Computed values

With optB86b-vdW, we obtain for a tin substitutional on antimony (site 5 of 7) in Ga5In2Sb7 [P1] (1/14 substitution) (remark: doubtful: it includes the strain energy of another functional's geometry) an energy of substitution of 0.46 eV. With r2SCAN, we obtain for a hafnium substitutional on titanium in Al2Nb2Ti [P4/mbm] (1/6 substitution) an energy of substitution of -0.21 eV. Calculations on an oxygen substitutional on fluorine (site 4 of 6) in Bi2BaF12 [P-1] (1/24 substitution) with HSE06+D3(BJ) (remark: doubtful: it includes the strain energy of another functional's geometry) yield an energy of substitution of 3.36 eV. Calculations on a manganese substitutional on titanium (next to 1 Rh, 1 Ta and 9 Ti) in RhTa2Ti8 [P-1] (1/24 substitution) with HSE06 yield an energy of substitution of 1.55 eV. Calculations on Pb substituting for Sc (site 2 of 5) in YSc5InN7 [R3m] (1 in 15) with HSE06 (remark: doubtful: it includes the strain energy of another functional's geometry) yield an energy of substitution of 7.74 eV. Calculations on a lead substitutional on aluminum (site 3 of 3) in Al2GaInP4 [P-4m2] (1/8 substitution) with r2SCAN-L (remark: doubtful: it includes the strain energy of another functional's geometry) yield an energy of substitution of 2.63 eV. With PBEsol+D3, we obtain for Si substituting for Ga in GaAl3As2Sb2 [P-4m2] (1 in 4) (remark: doubtful: it includes the strain energy of another functional's geometry) an energy of substitution of 1.31 eV. With HSE06, we obtain for a lead substitutional on molybdenum in scheelite-type MoCaO4 [I4_1/a] (1/8 substitution) (remark: doubtful: it includes the strain energy of another functional's geometry) an energy of substitution of 10.52 eV. With r2SCAN, we obtain for an iron substitutional on copper in CuZr5Sb3 [P6_3/mcm] (1/4 substitution) an energy of substitution of 1.19 eV. Calculations on a sulfur substitutional on chromium in Cr2K2O7 [C2/c] (1/8 substitution) with PBEsol yield an energy of substitution of 1.00 eV. With PBEsol, we obtain for a nitrogen substitutional on oxygen (site 2 of 3) in RhSrBaO3 [C2/m] (1/18 substitution) an energy of substitution of 4.23 eV. With r2SCAN+SOC, we obtain for Ag substituting for Cd in CdBi2 [I4122] (1 in 8) (remark: doubtful: it includes the strain energy of another functional's geometry) an energy of substitution of 0.54 eV.